Bi$_{2}$MgO$_{4}$ [C2/m], Mg on the Bi site
functional: hybrid DFT (HSE06)
remark: further charges may be stable
(+1/-1) CTL above the VBM: 0.54 eV
(+1/-1) CTL below the CBM: 2.69 eV

Sr$_{4}$SbAsO [I4mm], vacant O site
functional: hybrid DFT (HSE06)
remark: further charges may be stable
(+2/+1) CTL above the VBM: 0.14 eV
(+2/+1) CTL below the CBM: 1.60 eV
(+1/0) CTL above the VBM: 1.47 eV
donor ionization energy (+1/0): 0.27 eV

HfZrO$_{4}$ [Pc], Ta–H complex (Ta$_{\mathrm{Hf}}$–H$_{\mathrm{i}}$), atomically ordered alloy
functional: DFT (r2SCAN)
remark: some electrons of Ta_Hf–H_i(-3) may be the host's own; some electrons of Ta_Hf–H_i(-5) may be the host's own; Ta_Hf–H_i(-5) may not be converged
(-3/-5) CTL above the VBM: 4.62 eV

Cd$_{3}$ZnTe$_{4}$ [I-42m], Te-site N
functional: r2SCAN+rVV10 with HSE06 band edges
acceptor ionization energy (0/-1): 0.06 eV
(0/-1) CTL below the CBM: 1.65 eV